DFT results

We ran r2SCAN on Sr3Pt7In2 (R-3m) and found that its cell volume per atom is 20.4 A^3/atom.
We ran r2SCAN+rVV10 on YPoI (Pmmn) and found that its in-plane conduction-band effective mass is 0.52 m₀, its conduction-band density-of-states effective mass is 1.2 m₀, its conduction-band effective DOS at 300 K is 3.4e+19 per cm³, its energy distance from the lowest conduction band to the next is 0.00 eV, its hole effective mass m_p* is 0.47 m₀ and its in-plane hole effective mass is 0.31 m₀.